r²SCAN+U shifted to the HSE06 gap run on paraelectric hexagonal yttrium manganite [P63/mmc, No. 194] finished: refractive index at 589 nm (across c) = 2.29, refractive index at 589 nm (along c) = 2.18; vs experiment: YMnO3 (hexagonal, P63cm): refractive index = 4 (far infrared, 15 to 50 cm-1, far-infrared transmission)
r²SCAN run on Ti6Pt5Zn intermetallic [C2/m, No. 12] finished: states at the Fermi level = 0.65 per eV per atom
HSE run on ordered Eu2NBr0.5Cl0.5 [P-6m2, No. 187] finished: theoretical least direct gap = 0.78 eV
r²SCAN+rVV10 run on Cs2NbBr4F2 [C2/m, No. 12] finished: hole mass (along b) = 23 m_e, hole mass (at 20° from a) = 48 m_e, hole mass (at 20° from the normal to the ab plane) = 48 m_e
r²SCAN run on MgTaB4 (magnesium tantalum boride) [Immm, No. 71] finished: plasma frequency = 5.56 eV, rms Fermi velocity = 7.93 ×10⁵ m/s, resistivity times mean free path = 13.2 ×10⁻¹⁶ Ω m², lowest plasma frequency = 4.14 eV, highest plasma frequency = 6.38 eV, resistivity times mean free path along best axis = 10.1 ×10⁻¹⁶ Ω m²
r²SCAN run on Ca3Ru2Ge4 (calcium ruthenium germanide) [C2/m, No. 12] finished: electrons per atom (filled shells, Ru 4d) = 7.6, band centre from the Fermi level (filled shells, Ru 4d) = -2.28 eV, electrons per atom (filled shells, Ge 4s) = 1.5, band centre from the Fermi level (filled shells, Ge 4s) = -8.71 eV, electrons per atom (filled shells, Ge 4p) = 3.1, band centre from the Fermi level (filled shells, Ge 4p) = -2.83 eV
r²SCAN run on LaPaS3 (lanthanum protactinium sulfide) [Pnma, No. 62] finished: net magnetic moment = 0.00 μB/atom
r²SCAN run on TiMoAl2 [P4/mmm] finished: mean Bader charge (Ti) = 1.11 e, mean Bader charge (Mo) = -1.25 e, mean Bader charge (Al) = 0.07 e
r²SCAN+U run on TaNbVO6 (tantalum niobium vanadium oxide) [P-31c, No. 163] finished: elastic constant (C11) = 350 GPa, elastic constant (C12) = 147 GPa, elastic constant (C13) = 168 GPa, elastic constant (C33) = 315 GPa, elastic constant (C44) = 159 GPa, elastic constant (C15) = -13.5 GPa
r²SCAN run on TmRhIn intermetallic [P-62m, No. 189] finished: permittivity at 633 nm (ε1) = -1.5, permittivity at 633 nm (ε2) = 12
r²SCAN run on CaMg14Zr [P4/mmm] finished: field gradient Vzz (Ca) = 0.26 ×10²¹ V/m², field gradient's asymmetry (Ca) = 0.00, quadrupole coupling size (Ca) = 0.259 MHz, highest NQR line (Ca) = 0.056 MHz, field gradient Vzz (Zr) = -0.71 ×10²¹ V/m², field gradient's asymmetry (Zr) = 0.00
r²SCAN run on Sr2Zn4AlSn3 [P-4m2] finished: electrons per atom (filled shells, Sn 5p) = 3.9, band centre from the Fermi level (filled shells, Sn 5p) = -2.78 eV